Computed values

Q: What does PBEsol give for a (110) slab of tetragonal Ga5Sc4Ca (P4/mmm) (film 9.5 angstroms in thickness)?
A: The surface energy σ is 1.14 J/m^2.

Q: What does r2SCAN give for the (110) surface of Hf2TaNi (P4/mmm) (6.6 Å film)?
A: The surface energy σ is 2.00 J/m^2.

Q: What does BLYP give for the (110) surface of MgPtAgGa (F-43m) (11.1 Å film) (remark: doubtful: it includes the strain energy of another functional's geometry)?
A: The surface energy σ is 0.15 J/m^2.

Q: What does WC give for a (100) slab of monoclinic AlAg2Co3 (C2/m) (film 16.2 angstroms in thickness) (remark: doubtful: it includes the strain energy of another functional's geometry)?
A: The surface energy σ is 2.02 J/m^2.